Computed values

La8Pt2Se2TeS3 in C2/m, -1.5% biaxial strain in the (100) plane by r²SCAN+SOC -> near-Fermi-level density of states (DOS, window half-width ≈ 0.4 eV) 0.615 states/eV per atom
Ir₃RuO₈ in Immm, +2% [100] uniaxial strain by PBEsol -> near-Fermi-level density of states (DOS, window half-width ≈ 0.4 eV) 0.467 states/eV per atom, E(ε) − E(0) 6.618 meV per atom, σ_uniaxial (tensile > 0) 10.26 GPa